Simulation summary

Compound  Symmetry  Method  Result
Mg2MnNi3  P6_3/mmc  PBEsol  lowest optical phonon at the zone centre (negative if imaginary) 108.0 cm⁻¹
Y3Pd2Sn3  P-62m  MACE-MPA-0 (machine-learned potential)  lowest optical phonon at the zone centre (negative if imaginary) 74.40 cm⁻¹
CuIn5  I4/mcm  PBEsol  lowest optical phonon at the zone centre (negative if imaginary) 36.68 cm⁻¹
Co3Ag2Cu2  R3m  MACE-MPA-0 (machine-learned potential)  lowest optical phonon at the zone centre (negative if imaginary) 41.96 cm⁻¹
CsLiTiF6  P312  PET-MAD-S 1.6 (machine-learned potential)  lowest optical phonon at the zone centre (negative if imaginary) 49.86 cm⁻¹
YScIr  Pnma  PBEsol  lowest optical phonon at the zone centre (negative if imaginary) 38.68 cm⁻¹
RbK2NbO4  I-42m  SevenNet-l3i5 (machine-learned potential)  lowest optical phonon at the zone centre (negative if imaginary) 63.85 cm⁻¹
Ca2Cu3Ga  P6_3/mmc  PET-MAD-S 1.6 (machine-learned potential)  lowest optical phonon at the zone centre (negative if imaginary) 78.02 cm⁻¹
AuSnSb2  Cmmm  PET-OMat-S (machine-learned potential)  lowest optical phonon at the zone centre (negative if imaginary) 50.78 cm⁻¹
La2Pt2Au  P4/mbm  PET-OMAD-S (machine-learned potential)  lowest optical phonon at the zone centre (negative if imaginary) 14.72 cm⁻¹
Mo4ReS8Se2  Cm  rVV10  lowest optical phonon at the zone centre (negative if imaginary) 58.72 cm⁻¹
gallium tantalate  C2/m  PBEsol  lowest optical phonon at the zone centre (negative if imaginary) 98.98 cm⁻¹; mean electronic relative permittivity 4.266; long-wavelength refractive index (mean over directions) 2.065
BaScAgS2Se  Cmcm  PBEsol  lowest optical phonon at the zone centre (negative if imaginary) 38.49 cm⁻¹
LaPtAuAl5  Imm2  PET-OMat-S (machine-learned potential)  lowest optical phonon at the zone centre (negative if imaginary) 54.20 cm⁻¹
BaScZn2  P4/mmm  PET-OMAD-S (machine-learned potential)  lowest optical phonon at the zone centre (negative if imaginary) 69.45 cm⁻¹
RbBaBr3  Pmmn  PBEsol  lowest optical phonon at the zone centre (negative if imaginary) -27.15 cm⁻¹
BaSrPdAl  R3m  PBEsol  lowest optical phonon at the zone centre (negative if imaginary) 54.04 cm⁻¹
ScZrRuFe  F-43m  PBEsol  lowest optical phonon at the zone centre (negative if imaginary) 182.6 cm⁻¹
LuCuCoP2  I-4m2  MACE-MPA-0 (machine-learned potential)  lowest optical phonon at the zone centre (negative if imaginary) 99.13 cm⁻¹
NaMg2AlS4  I-42m  PET-MAD-S 1.6 (machine-learned potential)  lowest optical phonon at the zone centre (negative if imaginary) 116.7 cm⁻¹
PtZnIn  F-43m  PET-OMAD-S (machine-learned potential)  lowest optical phonon at the zone centre (negative if imaginary) 135.2 cm⁻¹
Sn3Ge2Si  I-4m2  PET-OMat-S (machine-learned potential)  lowest optical phonon at the zone centre (negative if imaginary) 49.64 cm⁻¹
Rh3Zn2Sb  P-3m1  PBEsol  lowest optical phonon at the zone centre (negative if imaginary) 110.3 cm⁻¹
MgSc2B6  P6/mmm  PBEsol  lowest optical phonon at the zone centre (negative if imaginary) 271.1 cm⁻¹